Calculations on CaLa3Se4 [Cmmm, No. 65] with SevenNet-0 (machine-learned potential) yield a bulk modulus B0 of 65 GPa. With PBEsol, we obtain for molybdenum monocarbide (MoC) [P63/mmc, No. 194] (on the lattice of MoN) a bulk modulus B0 of 436 GPa. With PET-OMAD-S (machine-learned potential), we obtain for Ag4SnSr [F-43m, No. 216] a bulk modulus B0 of 72 GPa. With r2SCAN, we obtain for O2Rb5RhSe [P4/mmm, No. 123] a bulk modulus B0 of 23 GPa.